Within PBEsol on HSE06 geometries, the Al–H complex (Al$_{\mathrm{Hf}}$–H$_{\mathrm{i}}$) in o-HfO$_2$ (Pca2$_1$, #29) (charge -1, spin 1/2, about C1 symmetry, nucleus: Hf with 7 O at 2.03 to 2.27 Å, 5.91 Å from the atom with the most spin) (remark: hardly checked against measurements for such a metal; this charge is never the stable one; the electron may be partly the host's own; the orbital term is left out, and may be large; the isotropic part lacks core polarization) is found to have an isotropic hyperfine coupling constant of ¹⁷⁷Hf of 13.6 MHz and a dipolar ¹⁷⁷Hf hyperfine coupling constant T (A∥ = a$_{iso}$ + 2T) of 0.41 MHz.